Computed values

With r²SCAN+rVV10, we obtain for the band of the Hf-Cl stretch of Cl bonded to Hf (one mode per cell) at the reacting site after the step HfCl4 → HfCl3* + Cl* on clean GaN(10-10) (lateral cell size 1.0 nm²) (remark: the product may have lower forms; less sure, as it couples to atoms that were held) a share of the named motion in the band of 76 %.

Calculations on CdTe (F-43m) with Na replacing 6.25% of the Cd atoms (9.0×10²⁰ cm⁻³) (periodic dopant array, charge state q = 0, cell fixed to the undoped r2SCAN+rVV10 lattice, no SOC) with HSE06 on r²SCAN geometries (remark: this method missed its lab check) yield a rise of the absorption edge of 0.487 eV, an optical effective mass of the holes of 0.676 m_e and a unscreened plasma energy of 1.36 eV.

Calculations on the surface reaction Ni(CH3N(CH2)CH2CH2N(CH3)CH3)(ads) → Ni(ads) + CH3N(CH2)CH2CH2N(CH3)CH3(ads) on Ni2Al3(10-11) (Al termination) with optB88-vdW//rev-vdW-DF2 (remark: this method puts whole depositions too far uphill) yield a reaction energy (each species adsorbed separately) of 0.00 eV.

With r²SCAN, we obtain for C incorporated on the O sublattice in HfO2 (No. 29) (charge +3, at a 4-fold site of O, C1 symmetry, local vibrational mode: the highest of 2) (remark: its lab check passed, but had no case like this) a harmonic wavenumber of 1050 cm-1, a harmonic wavenumber (¹³C in place of ¹²C at the defect's C) of 1026 cm-1 and a harmonic wavenumber (¹⁸O in place of ¹⁶O at an O 1.40 Å from the defect's C) of 1036 cm-1.

Calculations on the formation of Co(CH2CHCH2)(CO)2* and CO* from Co(CH2CHCH2)(CO)3* on the Si-terminated (111) face of CoSi2 precoated with silicon at 16.1 at./nm² (simulation cell of 1.49 nm² in the surface plane) with RPBE//rev-vdW-DF2 (remark: the barrier may be too high, as the path starts above the reactants' lowest state; only an estimate, as no saddle converged; it binds differently on the clean surface) yield an energy of the transition state less that on the clean surface, both relative to the gas of 0.02 eV.

Calculations on an O atom (bonded to 2 In and 2 Ga; 2.45 Å from the defect) at interstitial H (charge -1; as H on metal; nearest metals In at 1.8 Å, In at 2.0 Å, Ga at 2.8 Å, Ga at 2.8 Å and In at 3.2 Å) in amorphous indium gallium oxide with an atomic In:Ga ratio of 1:5 with r²SCAN (remark: not checked against measurements; a learned potential made the glass; usually not the lowest form at this charge; includes a lasting rearrangement of the glass; without the cell's charged background, about 0.2 eV higher per unit of positive charge; with the core hole its sign may differ) yield an initial-state O 1s binding-energy shift (relative to its element's mean in the defect-free film) of 0.06 eV and an initial-state O 1s binding-energy shift (relative to the same atom without the defect) of -0.38 eV.

Calculations on AlAs (F-43m) with a substitutional zinc concentration of 1.4×10²¹ cm⁻³ (6.25% of the aluminum sublattice) (periodic neutral impurities, r2SCAN lattice of the undoped host, spin-orbit coupling neglected) with HSE06 on r²SCAN geometries (remark: not checked against measurements) yield a dopant scattering potential for holes (rms matrix element times cell volume, between states 0.78 Å⁻¹ apart and 0.18 eV from the band edge) of 82 eV Å³.

Calculations on a one-layer AlGaS2Se sheet isostructural with α-In2Se3, atomic layers S-Al-Se-Ga-S counted from the bottom (polar form = the one with the fourfold metal at the bottom, this one polar too but AbBaC-stacked, on a lattice relaxed for itself) with PBEsol (remark: not checked against measurements) yield an energy relative to the polar form of -14.95 meV per 5-atom cell.